Computed values

1. AlPb$_{2}$Zr$_{5}$ (#140), (1 0 1) slab, 4.9 Å film: HSEsol electronic density of states near the Fermi level (within about 0.2 eV) 0.726 states/eV per atom
2. MnSnTe$_{4}$Tl$_{2}$ (#121), neutral tin-site vacancy ($\mathrm{V_{Sn}}$), 32-atom cell: r2SCAN (remark: not the ground state) average outward movement of the atoms coordinating the defect site -0.170 Å, maximum atomic displacement in the host lattice 0.304 Å
3. Cs7NaTe8 (Cm): r2SCAN (remark: doubtful: it includes the strain energy of another functional's geometry) formation energy per atom -1.01 eV per atom
4. Cu$_{4}$Pd$_{5}$ (#139), (1 0 1) slab, 13.4 Å film: HSE03 (remark: doubtful: it includes the strain energy of another functional's geometry) E$_{surf}$ 1.51 J/m2